r2SCAN gives an O atom (bonded to 2 In and 1 Ga at 1.87 to 2.48 Å) in amorphous InGaZnO_x (In/Ga/Zn molar ratio 1/3/2) (undefected host, quenched structure no. 1) (remark: such values missed their lab check; a learned potential made the glass) a nuclear quadrupole coupling constant C_Q of ¹⁷O of 5.04 MHz and an EFG asymmetry parameter η of 0.44. r2SCAN+rVV10 gives monoclinic ZrO2 (P21/c) alloyed with Al and Ta at 6.25% and 6.25% of the metal sites, respectively (in-plane lattice fixed to the polar phase's (001) plane at +2% biaxial strain, most stable orientation of this phase, one Zr28Al2Ta2O64 special quasirandom structure) an ECN of O of 3.3 and a d_mean(O), bond length of 2.115 angstrom. ωB97M(2) with measured sublimation enthalpies gives the reaction Mo(CH2CHCH2)4(g) + 2 CH3CH2OH(g) → Mo(s) + 4 CH3CHCH2(g) + 2 CH3CHO(g) (remark: the same calculation in ωB97M-V missed its lab check) a heat of reaction at 298 K (ΔH) of -0.78 eV. r2SCAN predicts that the shifted antiphase boundary on (110) in InP (F-43m) (after sliding sideways from the ideal structure) has an excess volume per unit fault area, ΔV/A of 0.382 angstrom. r2SCAN ΔSCF on HSE06 geometries gives a C atom (bonded to 1 H at 1.12 Å and 3 Si at 1.91 to 1.96 Å; bonded to the added H; 0.5 Å into the 4H-SiC from the interface at the C face (000-1) of 4H-SiC) at interstitial H (charge +1; at the interface at the C face (000-1) of 4H-SiC) in a stack of SiO2/4H-SiC stack with (0001) and (000-1) interfaces (remark: atoms' shifts narrowly missed their lab check; one small model of the interface) a C 1s core-level shift relative to the mean binding energy inside defect-free 4H-SiC of 2.07 eV. r2SCAN+rVV10 + transition-state theory with a kT/h prefactor gives an O vacancy near the interface of amorphous HfO2 on amorphous InGaZnO4 (6.7 Å into the amorphous InGaZnO4 from interface 2, total charge 0, reaction: the O vacancy + H2 → 2 H on its cations) (remark: one path at one site in one model; may include a change elsewhere in the stack; the products have a lower arrangement; not checked against measurements) a common logarithm of the zero-point-corrected back-reaction rate in s⁻¹ at 125 °C of -0.1 and a common logarithm of the zero-point-corrected back-reaction rate in s⁻¹ at 400 °C of 5.5. B3LYP-D4/C-PCM predicts that the first transition state in the aqueous oxidation of the Si-Si bond of SiH3-SiH3 (a cluster model of silicon) by HO2⁻ (3 further explicit waters, etchant at 1 mol/L, multistep oxidation; at this point: Si-O forms) has a Si–Si(leaving group) distance of 2.341 angstrom and a magnitude of the unstable-mode frequency of 64 cm^-1. DD-RSH-CAM predicts that interstitial Zn in GaAl7N8 (Cm) (an ordered alloy) (remark: a lower state may be missing; this method missed its lab check) has a q_max (stable charge states) of 2 e. ωB97M-V//ωB97X-D3(BJ) gives the gas-phase dissociation Si(nPr)Cl2⁻ → SiCl2 + nPr⁻ (remark: not checked against measurements) a 0 K dissociation energy of 4.16 eV. ωB97M-V//ωB97X-D3(BJ) gives dissociative electron ionisation of an isolated ZrI molecule into Zr⁺, neutral I and 2 outgoing electrons (remark: not checked against measurements; includes a large, rough spin-orbit shift; a ground state's spin is unsure; an atom's spin-orbit lowering may be too small) a thermochemical threshold E_th(0 K) of 9.67 eV. DD-RSH-CAM predicts that a F interstitial defect (F_{i}) in cadmoselite (cadmium(II) selenide) (remark: a lower state may be missing; this method missed its lab check) has a q_max (stable charge states) of 1 e and a lowest thermodynamically stable charge state of -1 e. HSE06 on r2SCAN geometries gives an O atom (bonded to 2 Ga and 1 Zn at 1.77 to 1.91 Å) in amorphous InGaZnO_x (In/Ga/Zn molar ratio 1/3/6) (undefected host, quenched structure no. 4) (remark: such values missed their lab check; a learned potential made the glass) a nuclear quadrupole coupling constant C_Q of ¹⁷O of 5.02 MHz.